At the DFT-PBEsol level, the (110) surface plane of TaNb in Pm-3m (13.9 Å thick) shows an average nearest-neighbor distance of 2.781 Å, a separation of the film's two opposite outermost atomic planes of 11.43 Å and a shortest interatomic contact of 2.741 Å.

At the DFT-PBE level, the (11-20) surface plane of Ga2NAs in P3m1 (7.3 Å thick) shows an average nearest-neighbor distance of 2.054 Å, a separation of the film's two opposite outermost atomic planes of 6.710 Å and a shortest interatomic contact of 1.883 Å.

According to DFT-PBE, the (110) surface of TaWMo2 in Fm-3m (6.8 Å film) has an average nearest-neighbor distance of 2.708 Å, a separation of the film's two opposite outermost atomic planes of 4.495 Å and a shortest interatomic contact of 2.668 Å.

At the DFT-PBEsol level, the (100) surface plane of Hf2Zr3N5 in C2/m (4.6 Å thick) shows an average nearest-neighbor distance of 2.062 Å, a separation of the film's two opposite outermost atomic planes of 3.390 Å and a shortest interatomic contact of 2.018 Å.

According to DFT-PBE, the (110) surface plane of chalcopyrite MgSnAs2 (6.5 Å thick) has an average nearest-neighbor distance of 2.612 Å, a separation of the film's two opposite outermost atomic planes of 4.980 Å and a shortest interatomic contact of 2.530 Å.

At the DFT-PBEsol level, the (010) surface of TaNbP4 in Cm (9.7 Å film) shows an average nearest-neighbor distance of 2.400 Å, a separation of the film's two opposite outermost atomic planes of 8.179 Å and a shortest interatomic contact of 2.175 Å.

According to DFT-PBEsol, the (001) surface plane of hübnerite (MnWO4) (5.0 Å thick) has an average nearest-neighbor distance of 1.821 Å, a separation of the film's two opposite outermost atomic planes of 4.274 Å and a shortest interatomic contact of 1.787 Å.

According to DFT (LDA), the (100) surface of TiO2-II in Pbcn (4.5 Å film) has an average nearest-neighbor distance of 1.781 Å, a separation of the film's two opposite outermost atomic planes of 4.298 Å and a shortest interatomic contact of 1.769 Å.

At the DFT-PBE level, the (001) surface plane of CuAl4 in C2/m (11.9 Å thick) shows an average nearest-neighbor distance of 2.645 Å, a separation of the film's two opposite outermost atomic planes of 10.32 Å and a shortest interatomic contact of 2.640 Å.

At the DFT-PBEsol level, the (010) surface plane of WMo in Pmm2 (11.1 Å thick) shows an average nearest-neighbor distance of 2.659 Å, a separation of the film's two opposite outermost atomic planes of 8.743 Å and a shortest interatomic contact of 2.638 Å.

At the DFT-PBEsol level, the (11-20) surface plane of InGaAlAs3 in P3m1 (6.2 Å thick) shows an average nearest-neighbor distance of 2.481 Å, a separation of the film's two opposite outermost atomic planes of 4.857 Å and a shortest interatomic contact of 2.437 Å.

According to DFT-PBEsol, the (11-20) surface of InScZnO4 in R3m (6.8 Å film) has an average nearest-neighbor distance of 1.971 Å, a separation of the film's two opposite outermost atomic planes of 5.267 Å and a shortest interatomic contact of 1.884 Å.

At the DFT-PBE level, the (10-10) surface plane of Ta2NbC3 in P-3m1 (8.2 Å thick) shows an average nearest-neighbor distance of 2.090 Å, a separation of the film's two opposite outermost atomic planes of 7.016 Å and a shortest interatomic contact of 2.007 Å.

According to DFT-PBE, a (001) film of Pd (about 14 Å thick, with Pt for the outermost Pd) has an average nearest-neighbor distance of 2.769 Å, a thickness t measured between outermost atomic centres of 11.74 Å and a distance from a substituent to the closest unsubstituted atom of the slab of 2.756 Å.

At the PBE+D3(BJ) level, a 2D sheet of 1T-SnSe2 in P-3m1 (4-layer slab) shows an average nearest-neighbor distance of 2.726 Å, a thickness t measured between outermost atomic centres of 21.24 Å and an average spacing between neighboring layers of 6.018 Å.

At the DFT-PBEsol level, the (100) surface plane of Mg4ZnO5 in C2/m (12.9 Å thick) shows an average nearest-neighbor distance of 2.000 Å, a separation of the film's two opposite outermost atomic planes of 11.94 Å and a shortest interatomic contact of 1.868 Å.

According to PBE+D3(BJ), a 2D sheet of YCl3 in C2/m (1 layer thick) has an average nearest-neighbor distance of 2.644 Å, a thickness t measured between outermost atomic centres of 2.975 Å and an a-axis lattice constant of 6.837 Å.

At the DFT-PBEsol level, the (100) surface plane of Ta5MoC6 in C2/m (4.7 Å thick) shows an average nearest-neighbor distance of 2.154 Å, a separation of the film's two opposite outermost atomic planes of 3.158 Å and a shortest interatomic contact of 2.099 Å.

According to DFT-PBEsol, the (10-10) surface plane of Ru (14.0 Å thick) has an average nearest-neighbor distance of 2.612 Å, a separation of the film's two opposite outermost atomic planes of 12.22 Å and a shortest interatomic contact of 2.588 Å.

According to DFT-PBEsol, a 2D sheet of ZnSnI5Br has an average nearest-neighbor distance of 2.744 Å, a thickness t measured between outermost atomic centres of 3.360 Å, an a-axis lattice constant of 6.972 Å, a b of 6.973 Å, a mean Br–neighbor distance (2 nearest neighbors) of 2.648 Å and a mean I–neighbor distance (2 nearest neighbors) of 2.835 Å.

According to DFT-PBE, the (001) surface plane of pseudobrookite-type MgTi2O5 (5.1 Å thick) has an average nearest-neighbor distance of 1.826 Å, a separation of the film's two opposite outermost atomic planes of 4.141 Å and a shortest interatomic contact of 1.689 Å.

At the DFT-PBEsol level, the (100) surface plane of Mg4CdS5 in I-4m2 (6.0 Å thick) shows an average nearest-neighbor distance of 2.404 Å, a separation of the film's two opposite outermost atomic planes of 4.401 Å and a shortest interatomic contact of 2.365 Å.

At the DFT-PBEsol level, the (010) surface plane of SnS in Pnma (6.0 Å thick) shows an average nearest-neighbor distance of 2.494 Å, a separation of the film's two opposite outermost atomic planes of 3.693 Å and a shortest interatomic contact of 2.421 Å.

According to DFT-r2SCAN, the (110) surface plane of half-Heusler YPtSb (9.2 Å thick) has an average nearest-neighbor distance of 2.756 Å, a separation of the film's two opposite outermost atomic planes of 7.238 Å and a shortest interatomic contact of 2.684 Å.

According to DFT-PBEsol, the (10-11) surface plane of hcp Y (10.9 Å thick) has an average nearest-neighbor distance of 3.379 Å, a separation of the film's two opposite outermost atomic planes of 8.309 Å and a shortest interatomic contact of 3.342 Å.

According to DFT-PBEsol, a (110)-oriented slab of ZnSe (~12 Å thick, outermost Se replaced by Te) has an average nearest-neighbor distance of 2.432 Å, a thickness t measured between outermost atomic centres of 10.85 Å and a distance from a substituent to the closest unsubstituted atom of the slab of 2.529 Å.

According to DFT-PBEsol, the (010) surface plane of Ta3CN2 in Amm2 (13.5 Å thick) has an average nearest-neighbor distance of 2.052 Å, a separation of the film's two opposite outermost atomic planes of 12.63 Å and a shortest interatomic contact of 1.961 Å.

According to DFT-PBE, the (10-11) surface plane of MgAl4 in R-3m (7.6 Å thick) has an average nearest-neighbor distance of 2.751 Å, a separation of the film's two opposite outermost atomic planes of 6.263 Å and a shortest interatomic contact of 2.697 Å.

At the PBE+D3(BJ) level, a 2D sheet of WMoS3Se in Pm (1 layer thick) shows an average nearest-neighbor distance of 2.423 Å, a thickness t measured between outermost atomic centres of 3.300 Å, an a-axis lattice constant of 3.190 Å and a b of 5.516 Å.

At the DFT-PBEsol level, the (110) surface plane of BiNbTe4 in Imma (8.5 Å thick) shows an average nearest-neighbor distance of 2.741 Å, a separation of the film's two opposite outermost atomic planes of 6.151 Å and a shortest interatomic contact of 2.628 Å.

At the DFT-PBE level, the (001) surface plane of Co2Cu2Al in I4/mmm (14.6 Å thick) shows an average nearest-neighbor distance of 2.459 Å, a separation of the film's two opposite outermost atomic planes of 13.02 Å and a shortest interatomic contact of 2.439 Å.

According to DFT-PBE, the (11-20) surface plane of Al2PAs in P3m1 (7.9 Å thick) has an average nearest-neighbor distance of 2.374 Å, a separation of the film's two opposite outermost atomic planes of 6.578 Å and a shortest interatomic contact of 2.322 Å.